formula, space group, method, remark, result
Ta6NbW5, Immm, r²SCAN, -, interband ε2 at 0.5 eV 37; interband ε2 at 0.75 eV 16; interband ε2 at 1 eV 15; interband ε2 at 1.25 eV 17; interband ε2 at 1.5 eV 19; interband ε2 at 2 eV 14
Pt3Ag2, I4/mmm, r²SCAN, -, number of electrons in occupied 5d states per Pt atom 9.0; occupied Pt 5d band centre relative to EF -3.11 eV; number of electrons in occupied 4d states per Ag atom 9.8; occupied Ag 4d band centre relative to EF -4.56 eV
Mg6ZnIn5, P2/m, r²SCAN, "metallic, and in good metals electrons carry most of the heat", K/G 2.38; compressional wave velocity 3.91 km s⁻¹; shear sound velocity 2.03 km s⁻¹; average acoustic velocity 2.27 km s⁻¹; T_Debye 242 K; minimum lattice contribution to the thermal conductivity 0.57 W/(m K)
Rb3ErTm2Te6, C2/m, r²SCAN+rVV10, -, Tm–Te nearest-neighbor distance 3.06 Å; Er–Te nearest-neighbor distance 3.07 Å; Rb–Te nearest-neighbor distance 3.60 Å